First-principles data

Compound  Space group  Case  Theory  Remark  E_surf [J/m2]
Pd8InSn2 (001)  Immm  6.1 Å thick film  DFT (r2SCAN)  -  1.42
Mg2IrAl3 (10-10)  P63/mmc  9.1 Å thick film  hybrid DFT (HSE06)  doubtful: it includes the strain energy of another functional's geometry  1.00
Nb5W3 (110)  P4/mmm  6.8 Å thick film  PET-OMat-S (machine-learned potential)  -  2.50
Zr3Cr2N5 (100)  C2/m  13.1 Å thick film  PET-OMat-S (machine-learned potential)  -  1.80